First-principles data

HSE06 gives the Ga-Na pair (Ga_Si–Na_i) in low quartz (silica) (most stable configuration of each charge state) (remark: not checked against measurements) a lowest eigenvalue of the elastic dipole tensor in charge state 0 (positive for lattice expansion) of 2.3 eV, an intermediate principal elastic dipole component, charge 0 (sign convention: positive = expansive) of 3.7 eV and a largest principal value of the elastic dipole tensor in charge state 0 (positive for lattice expansion) of 9.5 eV.
DD-r2SCAN gives Al on Si's site next to Mg on Si's site in 4H-SiC (space group P63mc) (in its lowest form at each charge) (remark: the spin is unsure; not checked against measurements) an algebraically smallest eigenvalue of Pij, the elastic dipole tensor, in the -1 charge state with EF at the valence-band edge (positive if the crystal expands) of 13.1 eV, an intermediate principal value of the elastic dipole tensor (positive = expansive) for charge state -1, Fermi level at the VBM of 16.8 eV and a largest principal value of the elastic dipole tensor in charge state -1 with the Fermi level at the VBM (positive for lattice expansion) of 19.6 eV.
DD-r2SCAN gives the B-H pair (B_Be–H_i) in wurtzite beryllium oxide (most stable configuration of each charge state) (remark: not checked against measurements) a lowest eigenvalue of the elastic dipole tensor in charge state 0 (positive for lattice expansion) of 2.7 eV, an intermediate principal elastic dipole component, charge 0 (sign convention: positive = expansive) of 3.8 eV and a largest principal value of the elastic dipole tensor in charge state 0 (positive for lattice expansion) of 12.0 eV.
HSE06 predicts that the C-Sc pair (C_O–Sc_Hf) in ordered Hf0.5Zr0.5O2 (space group Pc, No. 7) (ordered alloy, lowest-energy configuration for each charge state) (remark: the pair may not be bound; not checked against measurements) has an algebraically smallest eigenvalue of Pij, the elastic dipole tensor, in the -3 charge state with EF at the valence-band edge (positive if the crystal expands) of 5.8 eV, an intermediate principal value of the elastic dipole tensor (positive = expansive) for charge state -3, Fermi level at the VBM of 19.1 eV and a largest principal value of the elastic dipole tensor in charge state -3 with the Fermi level at the VBM (positive for lattice expansion) of 20.2 eV.
DD-r2SCAN predicts that Be on B's site next to a vacancy of B in BN (space group F-43m) (in its lowest form at each charge) (remark: the pair may not be bound; not checked against measurements) has an algebraically smallest eigenvalue of Pij, the elastic dipole tensor, in the -2 charge state with EF at the valence-band edge (positive if the crystal expands) of 7.9 eV, an intermediate principal value of the elastic dipole tensor (positive = expansive) for charge state -2, Fermi level at the VBM of 10.7 eV and a largest principal value of the elastic dipole tensor in charge state -2 with the Fermi level at the VBM (positive for lattice expansion) of 19.0 eV.
DD-r2SCAN gives Fe on Ga's site next to Si on Ga's site in beta-Ga2O3 (space group C2/m) (in its lowest form at each charge) (remark: the supercell may bias an open shell's anisotropy; not checked against measurements) an algebraically smallest eigenvalue of Pij, the elastic dipole tensor, in the +1 charge state with EF at the valence-band edge (positive if the crystal expands) of -4.2 eV, an intermediate principal value of the elastic dipole tensor (positive = expansive) for charge state +1, Fermi level at the VBM of -3.6 eV and a largest principal value of the elastic dipole tensor in charge state +1 with the Fermi level at the VBM (positive for lattice expansion) of -1.8 eV.
DD-r2SCAN predicts that the Zn-H pair (Zn_Ga–H_i) in gallium arsenide (most stable configuration of each charge state) has a lowest eigenvalue of the elastic dipole tensor in charge state 0 (positive for lattice expansion) of 4.0 eV, an intermediate principal elastic dipole component, charge 0 (sign convention: positive = expansive) of 4.0 eV and a largest principal value of the elastic dipole tensor in charge state 0 (positive for lattice expansion) of 5.8 eV.
DD-r2SCAN predicts that a C interstitial in alpha-alumina (space group R-3c, No. 167) (most stable configuration of each charge state) (remark: a doubtful state; not checked against measurements) has an algebraically smallest eigenvalue of Pij, the elastic dipole tensor, in the -2 charge state with EF at the valence-band edge (positive if the crystal expands) of 3.6 eV, an intermediate principal value of the elastic dipole tensor (positive = expansive) for charge state -2, Fermi level at the VBM of 34.6 eV and a largest principal value of the elastic dipole tensor in charge state -2 with the Fermi level at the VBM (positive for lattice expansion) of 40.2 eV.
r2SCAN predicts that the vacancy-vacancy pair (V_S–V_Zn) in sphalerite (zinc sulfide) (most stable configuration of each charge state) (remark: not checked against measurements) has an algebraically smallest eigenvalue of Pij, the elastic dipole tensor, in the -2 charge state with EF at the valence-band edge (positive if the crystal expands) of -17.5 eV, an intermediate principal value of the elastic dipole tensor (positive = expansive) for charge state -2, Fermi level at the VBM of -17.5 eV and a largest principal value of the elastic dipole tensor in charge state -2 with the Fermi level at the VBM (positive for lattice expansion) of -10.6 eV.
DD-r2SCAN gives the C-vacancy pair (C_As–V_B) in cubic boron arsenide (most stable configuration of each charge state) (remark: not checked against measurements) an algebraically smallest eigenvalue of Pij, the elastic dipole tensor, in the -2 charge state with EF at the valence-band edge (positive if the crystal expands) of -20.6 eV, an intermediate principal value of the elastic dipole tensor (positive = expansive) for charge state -2, Fermi level at the VBM of -9.9 eV and a largest principal value of the elastic dipole tensor in charge state -2 with the Fermi level at the VBM (positive for lattice expansion) of -3.2 eV.
PBEsol predicts that a Ga interstitial in C-type yttrium oxide (at the energy minimum of the migration path) (remark: not checked against measurements) has an algebraically smallest eigenvalue of Pij, the elastic dipole tensor, in the +3 charge state with EF at the valence-band edge (positive if the crystal expands) of 12.6 eV, an intermediate principal value of the elastic dipole tensor (positive = expansive) for charge state +3, Fermi level at the VBM of 14.7 eV and a largest principal value of the elastic dipole tensor in charge state +3 with the Fermi level at the VBM (positive for lattice expansion) of 17.6 eV.
DD-r2SCAN gives the Ca-F pair (Ca_La–F_O) in rhombohedral lanthanum aluminate (most stable configuration of each charge state) (remark: rough, as the host's stress is far from linear; depends on the cell's size; not checked against measurements) a lowest eigenvalue of the elastic dipole tensor in charge state 0 (positive for lattice expansion) of -8.6 eV, an intermediate principal elastic dipole component, charge 0 (sign convention: positive = expansive) of -7.2 eV and a largest principal value of the elastic dipole tensor in charge state 0 (positive for lattice expansion) of 9.1 eV.
HSE06 predicts that the Ga-vacancy pair (Ga_Ge–V_Ge) in germanium (most stable configuration of each charge state) has an algebraically smallest eigenvalue of Pij, the elastic dipole tensor, in the -2 charge state with EF at the valence-band edge (positive if the crystal expands) of -10.3 eV, an intermediate principal value of the elastic dipole tensor (positive = expansive) for charge state -2, Fermi level at the VBM of -7.4 eV and a largest principal value of the elastic dipole tensor in charge state -2 with the Fermi level at the VBM (positive for lattice expansion) of 0.4 eV.
r2SCAN predicts that the N-Y pair (N_O–Y_Ge) in alpha-quartz germanium dioxide (space group P3121, No. 152) (most stable configuration of each charge state) (remark: the pair may not be bound; the supercell may bias an open shell's anisotropy; not checked against measurements) has an algebraically smallest eigenvalue of Pij, the elastic dipole tensor, in the -1 charge state with EF at the valence-band edge (positive if the crystal expands) of 1.8 eV, an intermediate principal value of the elastic dipole tensor (positive = expansive) for charge state -1, Fermi level at the VBM of 5.2 eV and a largest principal value of the elastic dipole tensor in charge state -1 with the Fermi level at the VBM (positive for lattice expansion) of 9.2 eV.
r2SCAN predicts that S on O's site next to a vacancy of O in ZrSiO4 (space group I41/amd) (in the lowest form on its migration path) (remark: not checked against measurements) has an algebraically smallest eigenvalue of Pij, the elastic dipole tensor, in the +2 charge state with EF at the valence-band edge (positive if the crystal expands) of 3.0 eV, an intermediate principal value of the elastic dipole tensor (positive = expansive) for charge state +2, Fermi level at the VBM of 12.9 eV and a largest principal value of the elastic dipole tensor in charge state +2 with the Fermi level at the VBM (positive for lattice expansion) of 21.4 eV.
HSE06 predicts that the In-vacancy pair (In_Ga–V_N) in gallium nitride (most stable configuration of each charge state) (remark: not checked against measurements) has a lowest eigenvalue of the elastic dipole tensor in charge state 0 (positive for lattice expansion) of 1.4 eV, an intermediate principal elastic dipole component, charge 0 (sign convention: positive = expansive) of 1.8 eV and a largest principal value of the elastic dipole tensor in charge state 0 (positive for lattice expansion) of 13.1 eV.